When the band of the Ge-H stretch of GeH2 bonded to C and Si (the lower in wavenumber of 2 such; one mode per cell) at the reacting site after the step GeH3CH3(g) → GeH2CH3* + H* (at the two atoms of one dimer (bare Si and bare Si)) on silicon (001) (clean, 2x1 reconstruction) (2.4 nm² cell) is calculated with DFT (PBEsol) (remark: not checked against measurements; the product may have lower forms; rough, from few k-points), the infrared intensity per cell, sum of the two in-plane polarizations is 220 km/mol.